Computed values

Formula & Case & Method & Remark & Result \\
\hline
orthorhombic CuSrO₂ & migration of the O vacancy, ion charge: -2, path: the easiest & r2SCAN on a learned potential's paths & - & migration energy barrier 1.32 eV \\
zinc blende boron nitride & diffusion of interstitial Au, -1 charge state & CCSD(T) embedded in RPA+ & this method missed its lab check & migration energy Em for 3D transport 5.75 eV \\
zinc blende gallium(III) phosphide & diffusion of interstitial Ta, neutral, unpaired electrons: 1 & r²SCAN & The search reached its limit of time before it had tried every likely hop, so a lower path is likelier than usual; If the spin changes on the way, to 3 unpaired electrons, the barrier in r2SCAN could be as low as 1.66 eV; If the spin changes on the way, to 3 unpaired electrons, the barrier in HSE06 could be as low as 1.70 eV & migration barrier for 3D percolation 1.95 eV \\
C & Sn migration by the interstitial mechanism, diamond-cubic, charge +2 & HSE & r2SCAN's barrier changed by -0.55 eV from the smaller supercell to the larger, so it may not be converged in the cell's size; In r2SCAN a form with the displaced host atom further from the guest, or the host further rearranged, lies up to 0.5 eV below the lowest compact form; In earlier runs, with structures that HSE06 relaxed itself, its barrier was 4.29 eV, so r2SCAN's may not suit this or the later methods & migration energy Em for 3D transport 4.10 eV \\